Computed values

When Ge2TaO6 (P21/c) is calculated with r2SCAN, the magnetic moment is 0.0 μB/atom.

When trigonal NbNi₃Se₅ (P-3, trigonal) is calculated with r²SCAN+rVV10, the magnetic moment is 0.0 μB/atom.

When YMn2AlC (Cmcm) is calculated with PBEsol, the magnetic moment is 0.0 μB/atom.

We ran r2SCAN on Fe11CuAl22 (P4/mmm) and found that its magnetic moment is 0.0 μB/atom.

We ran r²SCAN+U on cubic Y₂V₂O₇ (Fd-3m, cubic) and found that its magnetic moment is 0.2 μB/atom.

When tetragonal V₄HO₄(PO₄) (P4/n, tetragonal) is calculated with r²SCAN+U, the magnetic moment is 0.0 μB/atom.

When BaNiN (Pnma) is calculated with PBEsol, the magnetic moment is 0.0 μB/atom.

When monoclinic Ti₂GeWN₆ (Cc, monoclinic) is calculated with r2SCAN, the magnetic moment is 0.0 μB/atom.

We ran r2SCAN on cubic Ti₃VMn₂C (Fd-3m, cubic) and found that its magnetic moment is 0.3 μB/atom.

When tetragonal Rh₂VO₆ (P4₂/mnm, tetragonal) is calculated with r2SCAN, the magnetic moment is 0.1 μB/atom.

When triclinic Nb₂MoO₇ (P1, triclinic) is calculated with r²SCAN+rVV10, the magnetic moment is 0.0 μB/atom.

When tetragonal LaMnCo₈Si₄ (I4/mcm, tetragonal) is calculated with r2SCAN, the magnetic moment is 0.9 μB/atom.